First-principles data

| compound | symmetry | system | functional | remark | result |
|---|---|---|---|---|---|
| orthorhombic Ag2S4SrTi | No. 23 | - | r²SCAN | - | average on-site harmonic force constant for silver 56 N/m; average on-site harmonic force constant for strontium 40 N/m; average on-site harmonic force constant for titanium 263 N/m; average on-site harmonic force constant for sulfur 113 N/m |
| rhombohedral BSe | No. 166 | at 600 K | r²SCAN+rVV10 | - | κph 41 W m⁻¹ K⁻¹; κ_lat without phonon-isotope scattering 59 W m⁻¹ K⁻¹; lattice thermal conductivity κL for 100 nm grains 23 W m⁻¹ K⁻¹; thermal diffusivity of the lattice 18 mm²/s; CV 2.30 MJ/(m³ K); heat-capacity-weighted mean anharmonic linewidth relative to frequency (%) 0.48 |
| monoclinic MgMo2O7 | No. 14 | - | r²SCAN | - | maximum phonon frequency 1032 cm^-1; frequency of the highest longitudinal optical (LO) mode at the Γ point 1032 cm^-1; phonon band centre 399 cm^-1; Debye temperature ΘD based on the mean phonon frequency ⟨ω⟩ 765 K; maximum phonon gap width Δω_max 300 cm^-1; ZPE 74.1 meV atom⁻¹ |
| MgZn2N2 | P-3m1 | holes | HSE06 with spin–orbit coupling | - | (S²σ/τ)_max at room temperature 10 ×10¹⁰ W/(m K² s); (S²σ/τ)_max at T = 600 K 33 ×10¹⁰ W/(m K² s); (S²σ/τ)_max at T = 900 K 61 ×10¹⁰ W/(m K² s) |
| rhombohedral OPYZn | No. 166 | - | r²SCAN | - | hole Fröhlich parameter αh 0.954; hole polaron stabilization energy 50 meV; hole-polaron mass m_pol 0.57 m₀; average LO phonon energy 50 meV |
| monoclinic Ag3Ca2O6Ta | No. 12 | at 300 K | r²SCAN | - | median mean free path (MFP) of heat-conducting phonons 51 nm; median vg (heat carriers) 2.8 km/s; median heat-carrier lifetime 14 ps |
| Li2PtH6 | Fm-3m | - | r²SCAN | - | cohesive energy with SOC 2.91 eV/atom |
| monoclinic CuLaS2 | No. 14 | p-type carriers | r²SCAN with spin–orbit coupling | - | (S²σ/τ)_max at room temperature 4.9 ×10¹⁰ W/(m K² s); (S²σ/τ)_max at T = 600 K 15 ×10¹⁰ W/(m K² s); (S²σ/τ)_max at T = 900 K 23 ×10¹⁰ W/(m K² s) |
| monoclinic BaS3Sn2 | No. 11 | free carriers (electrons) | r²SCAN with spin–orbit coupling | - | thermopower at 600 K for a doping level of 1e+18 cm⁻³ -580 μV K⁻¹; thermopower at 600 K for a doping level of 1e+19 cm⁻³ -382 μV K⁻¹; thermopower at 600 K for a doping level of 1e+20 cm⁻³ -186 μV K⁻¹; thermopower at 600 K for a doping level of 1e+21 cm⁻³ -42 μV K⁻¹ |
| hexagonal F3Ga2O9P3 | No. 176 | p-type carriers | r²SCAN with spin–orbit coupling | The holes are so heavy that they may hop rather than move in bands, which the calculation assumes | (S²σ/τ)_max at room temperature 3.9 ×10¹⁰ W/(m K² s); (S²σ/τ)_max at T = 600 K 4.4 ×10¹⁰ W/(m K² s); (S²σ/τ)_max at T = 900 K 4.7 ×10¹⁰ W/(m K² s) |
| Nb2FePdSn2 | I-42d | - | r²SCAN | - | largest thickness-shear coupling k² 11.8 %; highest transverse thin-film piezoelectric coefficient e31,f 2.44 C m⁻²; largest piezoelectric energy harvesting (PEH) figure of merit 15.3 GPa |
| rhombohedral Ca5Sr3Te8 | No. 166 | - | r²SCAN+rVV10 | - | formation energy relative to the convex hull 9 meV atom⁻¹; E_coh 4.27 eV/atom; crystallographic density Dx 4.55 g cm⁻³; formation enthalpy with spin-orbit coupling -1.952 eV/atom |